| Compound | Case | Theory | Remark | Result |
|---|---|---|---|---|
| shorted metal-ferroelectric-metal structure of Pca2_1 ZrO<sub>2</sub>(111) with Ru(0001) as top and bottom electrodes | 6 cation planes thick, hcp Ru strained to fit the film, abrupt single-domain model, polarization counted from cubic fluorite, with 1 O added for each outermost cation at its top interface, at the top electrode | r²SCAN+rVV10 | this method missed its lab check; includes any change in the interface's bonding | Φ<sub>n</sub>(P away from electrode) − Φ<sub>n</sub>(P toward electrode) 0.34 eV; effective electrode screening length (λ<sub>eff</sub>) 0.050 Å |
| ZB indium phosphide | In-on-P antisite (In<sub>P</sub>), charge +3, spin 1/2, about Cs symmetry, nucleus: In with 4 P at 2.54 to 2.57 Å, 6.52 Å from the atom with the most spin, mean of 2 alike | r²SCAN on HSE06 geometries | this charge is never the stable one; the isotropic part lacks core polarization; in a test radical the isotropic part was over 25% off the all-electron value | ¹¹⁵In isotropic hyperfine constant 17.1 MHz; ¹¹⁵In dipolar hyperfine coupling T (A∥ = A<sub>iso</sub> + 2T) 4.52 MHz |